Calculated properties

When hexagonal titanium chromium silicide (Ti$_3$Cr$_2$Si$_3$) in P6$_3$/mcm, #193 is calculated with DFT (r2SCAN), the maximum spin moment within an atomic sphere is 1.24 μ_B and the energy change from the most favourable altermagnetic order to the most favourable competing order is -18 meV per magnetic atom.
We ran r2SCAN+U on monoclinic indium titanium vanadium fluoride (InTiVF$_6$) in C2/c, #15 and found that its maximum spin moment within an atomic sphere is 2.28 μ_B.
We ran DFT (r2SCAN) on CrRuIr4 in C2/m and found that its maximum spin moment within an atomic sphere is 2.39 μ_B.
When tetragonal intermetallic MgV$_4$Rh$_5$ in P4/mmm, #123 is calculated with DFT (r2SCAN), the maximum spin moment within an atomic sphere is 1.02 μ_B.
When orthorhombic lithium osmium bromide (Li$_3$OsBr$_8$) in C222, #21 is calculated with r2SCAN+rVV10, the maximum spin moment within an atomic sphere is 1.59 μ_B.
When monoclinic hafnium cobalt palladium phosphide (Hf$_4$CoPdP$_2$) in Pm, #6 is calculated with DFT (r2SCAN), the maximum spin moment within an atomic sphere is 0.64 μ_B.
We ran r2SCAN+U on triclinic Na$_2$Cu$_2$Si$_4$O$_{11}$·2H$_2$O in P$\bar{1}$, #2 and found that its maximum spin moment within an atomic sphere is 0.74 μ_B.
We ran DFT (r2SCAN) on monoclinic lithium neptunium selenide (Li$_3$NpSe$_4$) in P2/c, #13 and found that its maximum spin moment within an atomic sphere is 2.62 μ_B.
We ran r2SCAN+U on monoclinic cesium strontium plutonium oxide (Cs$_2$SrPuO$_4$) in P2/m, #10 and found that its maximum spin moment within an atomic sphere is 3.56 μ_B.
When tetragonal intermetallic Rh$_2$PdPt$_3$ in P4/mmm, #123 is calculated with DFT (r2SCAN), the maximum spin moment within an atomic sphere is 0.72 μ_B.
We ran DFT (r2SCAN) on orthorhombic vanadium iron boride (VFeB$_3$) in Cmcm, #63 and found that its maximum spin moment within an atomic sphere is 1.55 μ_B.
When monoclinic Ba$_2$CoO$_7$Si$_2$ in C2/c, #15 is calculated with r2SCAN+U, the maximum spin moment within an atomic sphere is 2.52 μ_B.
When orthorhombic intermetallic ZrFeNi in Imma, #74 is calculated with DFT (r2SCAN), the maximum spin moment within an atomic sphere is 2.57 μ_B and the energy change from the most favourable altermagnetic order to the most favourable competing order is -310 meV per magnetic atom.
When tetragonal scandium vanadium gallium nitride (Sc$_2$VGaN) in P4/mmm, #123 is calculated with DFT (r2SCAN), the maximum spin moment within an atomic sphere is 1.57 μ_B.
When Fe3IrP2 in Pmc21 is calculated with DFT (r2SCAN), the maximum spin moment within an atomic sphere is 2.53 μ_B and the energy change from the most favourable altermagnetic order to the most favourable competing order is -131 meV per magnetic atom.
When monoclinic CrF$_2$S$_6$ in C2/m, #12 is calculated with r2SCAN+rVV10, the maximum spin moment within an atomic sphere is 3.12 μ_B.